Computed values

Boltzmann equation in the hybrid HSE06 predicts that La2PbO [P4/nmm] has a wave-like tunneling fraction of κ_L at 300 K from the Boltzmann transport equation with HSE06 of 2.00 % and a mean relative phonon linewidth at 300 K (BTE, HSE06) of 1.50 %.
Meep, on r²SCAN+rVV10 gives Ti3C2S [#194] a polarization extinction ratio (PER) of the wire grid at 193 nm of 24.0 dB and a transmittance of the wire-grid polariser at a wavelength of 193 nm of 29 %.
r2SCAN gives Ba9In4 [I4/m] a hyperbolic bandwidth of 0.00 eV, a CIELAB chroma C*_ab of 3, a color coordinate L* of 74, an a* of -1, a colour coordinate b* of 3 and a lowest plasma energy ħω_p over all polarisations of 1.43 eV.
r2SCAN gives RbMn6O12 [#2] an elastic shear modulus of 57 GPa and a tensile modulus of 152 GPa.
r2SCAN predicts that Mg4TeSe2S [#31] (temperature: 300) has a largest principal value of the r2SCAN BTE lattice thermal conductivity tensor at 300 K of 8.63 W/mK, a mean κ_lat at 300 K with no phonon–isotope scattering (r2SCAN phonon BTE) of 8.16 W/mK, a Γ_4ph/Γ_total of heat-carrying phonons at 300 K (r2SCAN, BTE) of 9.6 %, a phonon mean-free-path at a normalised accumulated thermal conductivity of 0.5 at 300 K (Peierls–Boltzmann equation, r²SCAN) of 131.3 nm, a κ_lat along the a axis at 300 K from the phonon Boltzmann equation in r2SCAN of 7.85 W/mK and a r2SCAN lattice thermal conductivity κ_L in the b direction at 300 K from the phonon Boltzmann equation of 6.99 W/mK.
r2SCAN predicts that LuPtSn [#189] has a room-temperature resistivity of 30.0 μΩ·cm.
r²SCAN, for the best-conducting or the mean polarisation gives Pt5Cu2Sn [#55] (remark: above a zero of ε1 at 5.36 eV that is too damped to count) a lowest plasmon energy ħω_p (highest-conductivity or averaged polarization) of 20.28 eV.
r²SCAN+rVV10 gives a LaCu2Sb2(130) slab [#63] an E_surf of 1.03 J/m².
r2SCAN gives LiMg2Ga [#225] a formation energy from the elements of -0.20 eV atom⁻¹.
HSE06 predicts that Ag2SiTe2Se [#36] has a calculated E_g (direct) of 1.42 eV.
HSE06 predicts that InAlSb2 [#115] has a lattice thermal conductivity along the a axis at 300 K from the Boltzmann transport equation with HSE06 of 19.59 W/mK, a BTE-calculated LTC along the b axis at 300 K using HSE06 of 19.59 W/mK, a lattice thermal conductivity along the c axis at 300 K (BTE, HSE06) of 15.25 W/mK, a thermal-conductivity-weighted median phonon mean free path at 300 K from HSE06 BTE calculations of 250.7 nm, an orientation-averaged phonon thermal conductivity at 300 K excluding phonon-isotope scattering (BTE with the HSE06 hybrid functional) of 18.30 W/mK and a relative weight of the four-phonon channel in the scattering of phonons that carry heat, from HSE06-based Boltzmann transport at 300 K of 15.1 %.
HSE06 predicts that KLaW2O8 (potassium lanthanum double tungstate) [#12] has a calculated energy band gap of 5.29 eV.